Calculated properties

At the r²SCAN with the coupling to phonons level, trigonal Th4OsCSb2 (P-3m1, trigonal) shows a Sommerfeld coefficient γ in r2SCAN of 14.00 mJ/(mol K²).

According to r²SCAN with the coupling to phonons, triclinic RhBi2 (P-1, triclinic) has a Sommerfeld coefficient γ in r2SCAN of 1.24 mJ/(mol K²).

At the r²SCAN with the coupling to phonons level, InSbTe (P-3m1) shows a Sommerfeld coefficient γ in r2SCAN of 5.75 mJ/(mol K²).

According to r²SCAN with the coupling to phonons, orthorhombic In3S4 (Cmmm, orthorhombic) has a Sommerfeld coefficient γ in r2SCAN of 2.85 mJ/(mol K²).